W5Mo3 (C2/m), Re substituting for Mo (next to 4 Mo and 4 W), 11.1% Re
functional: DFT-r2SCAN
mean density of states in a window of roughly ±0.4 eV centred on E_F: 0.511 states/eV per atom

YTe3 (Cmcm), sheet, 1 layer
functional: vdW-DF-cx
remark: doubtful: it includes the strain energy of another functional's geometry
formation energy per atom: -0.91 eV/atom

O9Sr3Ti2Zr (P-3m1), V_Sr^{0} center (site 2 of 2), 30-atom simulation cell, with respect to the elemental phases
functional: DFT-r2SCAN
remark: doubtful: it includes the strain energy of another functional's geometry
ΔE_f: 9.52 eV

PbBi (Fm-3m), (001) surface, 16.0 Å film
functional: DFT-PBEsol
surface energy γ: 0.32 J/m^2

MnCo (P-6m2), (11-20) surface, 6.1 Å film
functional: DFT-PBEsol
remark: doubtful
mean nearest-neighbour distance: 2.323 angstrom
slab thickness d between the centres of the outermost atoms: 4.665 angstrom
minimum atomic pair distance r_min: 2.292 angstrom

S2Se2TeZn5 (I-4m2)
functional: Stillinger-Weber (force field)
volume: 22.9 A^3/atom

MgZnO2 (Pmc21), neutral O vacancy (site 1 of 2), 32-atom cell
functional: DFT-PBE
average outward relaxation of the first-neighbor shell around the defect: -0.110 angstrom
maximum atomic displacement in the host lattice: 0.291 angstrom

InSb3Se2STe3, sheet
functional: revPBE
remark: doubtful: it includes the strain energy of another functional's geometry
ΔE_mix vs. isostructural 2D InSb3Se3Te3 and 2D InSb3S3Te3: 2.459 meV/atom

indium nitride, (10-10) surface plane, 12.4 Å thick
functional: DFT-r2SCAN
calculated band-gap energy: 0.36 eV
measured: bulk InN (P63mc): band gap 0.7 eV (300 K, direct)

Li6SbBi (R-3m), Te substituting for Bi, under -0.5% of biaxial strain in the (0001) plane ({111} on the underlying cubic axes), 1 in 4
functional: r2SCAN+rVV10
remark: doubtful: it includes the strain energy of another functional's geometry
ΔE_sub: -0.28 eV

GaInNSb (P3m1)
functional: PBE+D4
volume: 21.9 A^3/atom

Ir3O8Rh (Cmmm), N_O center (site 2 of 3), site fraction 1/16
functional: DFT-PBEsol
mean density of states in a window of roughly ±0.4 eV centred on E_F: 0.458 states/eV per atom

Al2InGa3Sb6 (P31m), (10-10) surface, 13.1 Å film
functional: PW91
E_vac − E_CBM: 3.80 eV

ordered PtS0.5Se1.5 (P-3m1), S_i^{0} center, 36-atom simulation cell
functional: DFT-r2SCAN
mean density of states in a window of roughly ±0.4 eV centred on E_F: 0.197 states/eV per atom

D022 ZrAl3 (I4/mmm), Ga substituting for Al (site 2 of 2), 1 in 27
functional: DFT-PBEsol
remark: doubtful: it includes the strain energy of another functional's geometry
ΔE_sub: -0.06 eV

AlInSe3 (R3c), (11-20) surface plane, 10.0 Å thick
functional: HSE06@PBE
calculated direct gap E_g,dir: 1.642 eV

Pb4SSe2Te (Pmmm)
functional: DFT-PBEsol
cell parameter a: 4.323 angstrom
lattice constant b: 6.179 angstrom
lattice constant c: 8.671 angstrom
D_calc: 8.218 g/cm³
mean nearest-neighbour distance: 3.017 angstrom
average distance from Pb to its 6 nearest neighbors: 3.072 angstrom

AgP2BiS6, sheet
functional: DFT-PBE
cell parameter a: 6.462 angstrom
distance between the outermost atomic planes: 3.444 angstrom

K2MgZnF6 (Fm-3m), neutral K vacancy, 30-atom cell, from the pure elements
functional: MACE-MPA-0 (machine-learned potential)
ΔE_f: 5.04 eV

ordered Si0.5Ge2.5N4 (I-4)
functional: PET-OMat-S (machine-learned potential)
volume: 11.3 A^3/atom

Fe3Pt, (111) slab, t ≈ 8 Å, outermost Pt atoms replaced with Ni
functional: DFT-r2SCAN
calculated band-gap energy: 0.00 eV

Cd3SSeTe (Imm2), (100) surface plane, 8.9 Å thick
functional: HSE06@PBE
E_vac − E_CBM: 4.10 eV

IPdPtSb (P3m1)
functional: r2SCAN+SOC
mean density of states in a window of roughly ±0.2 eV centred on E_F: 0.393 states/eV per atom
mean carrier speed at the Fermi energy: 5.186 10⁵ m/s

CHfN2Ti2 (Imm2), (010) surface plane, 4.3 Å thick
functional: DFT-r2SCAN
surface energy γ: 1.75 J/m^2